DFT results

Within rev-vdW-DF2//r2SCAN+rVV10, the reaction [C2H3O2]* + Hf(NMe2)4 → NMe2* + [C2H3O2]Hf(NMe2)3 (Hf(NMe2)4 = tetrakis(dimethylamido)hafnium) at a full inhibitor layer of acetic acid (bound by AcOH + OH* → C2H3O2* + H2O; 3.4 per nm²), less one molecule per cell, on a-SiO2 with a surface OH coverage of 4.1 per nm² (in-plane cell area 1.45 nm²) (remark: not checked against measurements; one patch of a glass that a learned potential made; the slab has a lower form) is found to have a ΔE_r for forming the adsorbed products from the non-interacting reactants of -1.38 eV and a reaction energy to the fully separated products, referenced to the separated reactants of -0.58 eV.

The reaction OH* + H2 → H* + H2O on amorphous WO3 with 4.1 OH per nm² (a model of tungsten's native oxide) (1.46 nm² cell) was studied in r2SCAN+rVV10 (remark: not checked against measurements; one patch of a glass that a learned potential made), where its reaction energy to the fully separated products, referenced to the separated reactants equals 1.24 eV.

Within r2SCAN+rVV10//rev-vdW-DF2, the transfer of one hydrogen atom from C2H4* to the surface, leaving CH2CH*, on N-modified Al3Sc(111) (Al/Sc-terminated, 13.8 preadsorbed N/nm²) (slab cell with a surface area of 1.16 nm²) (remark: not checked against measurements; the surface itself rearranges; the layer rearranges into a lower form than its reference; the layer rearranges into a higher form than its reference, and a lower one may exist; the layer has a lower arrangement that the search missed; the layer is metastable) is found to have a reaction energy for separately adsorbed reactants and products of -0.01 eV.

CH2CHCHC(ads) → CHCHCHC(ads) + H(ads) on RhAl(110) with mixed Al/Rh termination was studied in optB88-vdW//rev-vdW-DF2 (remark: not checked against measurements), where its reaction energy for separately adsorbed reactants and products equals 0.07 eV.

Within r2SCAN+rVV10//rev-vdW-DF2, SiClF3(a) → SiClF2(a) + F(a) on the Si-terminated (10-12) face of NbSi2 (remark: not checked against measurements) is found to have a reaction energy for separately adsorbed reactants and products of -0.34 eV.

the reaction Al(CH3CH(CH2)CH3)(Cp)* → Al(CH3CH(CH2)CH3)* + (Cp)* on Al-terminated RuAl(100) was studied in RPBE//rev-vdW-DF2 (remark: this method puts whole depositions too far uphill), where its reaction energy for separately adsorbed reactants and products equals 0.08 eV.

Within rev-vdW-DF2//r2SCAN+rVV10, the reaction MoO2(acac)2 → C10H13MoO6* + H* (by C-H scission; MoO2(acac)2 = bis(acetylacetonato)dioxomolybdenum) on pristine Mo(110) (in-plane cell area 1.54 nm²) (remark: not checked against measurements; other bonds change too) is found to have a ΔE_rxn (separated reactants → adsorbed products, surface annealed) of -6.67 eV.

Within r2SCAN+rVV10//rev-vdW-DF2, BH* → B* + H* on Ru(10-11) (remark: not checked against measurements) is found to have a reaction energy for separately adsorbed reactants and products of -0.60 eV.

Within r2SCAN+rVV10//rev-vdW-DF2, CH2CHC(a) → CHCHC(a) + H(a) on the Si-terminated (111) face of NiSi2 (remark: not checked against measurements) is found to have a reaction energy for separately adsorbed reactants and products of 0.15 eV.

The reaction [C2H3O2]* + Mo(PhEt)2 → [C2H3O2]Mo(PhEt)* + PhEt (Mo(PhEt)2 = bis(ethylbenzene)molybdenum) at a full inhibitor layer of acetic acid (bound by AcOH + OH* → C2H3O2* + H2O; 5.4 per nm²) on a-Al2O3 with a surface OH coverage of 7.2 per nm² (in-plane cell area 1.11 nm²) was studied in optB88-vdW//r2SCAN+rVV10 (remark: not checked against measurements; one patch of a glass that a learned potential made; the reference layer relaxed to a lower form; the slab has a lower form), where its reaction energy to the fully separated products, referenced to the separated reactants equals 0.79 eV.

*CH3N(C)CH2CH(CH2)O → *CH3N(C)CH2CHCH2 + *O over Ni(111) was studied in rev-vdW-DF2 (remark: not checked against measurements), where its reaction energy for separately adsorbed reactants and products equals -0.70 eV.

Within ωB97M-V//r2SCAN+rVV10, the reaction C5H9O2* + H* → tBuCOOH at a full inhibitor layer of pivalic acid (bound by tBuCOOH + OH* → C5H9O2* + H2O; 3.3 per nm²) on a-HfO2 with a surface OH coverage of 6.7 per nm² (in-plane cell area 1.19 nm²) (remark: r2SCAN+rVV10 missed its lab check on layers' densities and losses; one patch of a glass that a learned potential made) is found to have a reaction energy to the separated products of 2.68 eV.

Within optB88-vdW//rev-vdW-DF2, the reaction Ti(CH3)Cl3* → Ti(CH3)Cl2* + Cl* on Si-terminated C49-TiSi2(021) (axes a < c < b) (remark: this method puts whole depositions too far uphill; the surface itself rearranges) is found to have a reaction energy for separately adsorbed reactants and products of -1.28 eV.

Within rev-vdW-DF2 on r2SCAN+rVV10 geometries, the reaction Ca-O + H2O → Ca-OH + H-O of one molecule with one Ca-O bond in CaMgSi2O6 in the amorphous state (at one 2.45 Å bond picked for a low transition state and for a low product, with the attacked Ca bonded to 5 O, and the leaving O to 1 Si, 1 Mg and 1 Ca at angles of 98° and 137° to the bond) (remark: the same calculation in r2SCAN+rVV10 missed its lab check on reaction energies; a learned potential made the glass; other bonds change too; the search is unsure in glasses with a metal) is found to have an energy change on reaction, starting from the free gas and the gas-free glass (negative when favoured) of -0.92 eV.

The reaction AlEt3 → C6H14Al* + H* (by C-H scission; AlEt3 = triethylaluminium) on pristine Cu(111) (in-plane cell area 0.88 nm²) was studied in rev-vdW-DF2//r2SCAN+rVV10 (remark: not checked against measurements), where its ΔE_rxn (separated reactants → adsorbed products, surface annealed) equals -0.59 eV.

Within r2SCAN+rVV10//rev-vdW-DF2, the reaction TiCpCl3* + AlI2* → TiCpCl2* + AlClI2* on Al-terminated γ-TiAl(110) (remark: this method puts whole depositions too far uphill; the energy of spin polarization is rev-vdW-DF2's; the slab's lower magnetic state isn't used) is found to have a reaction energy for separately adsorbed reactants and products of -1.03 eV.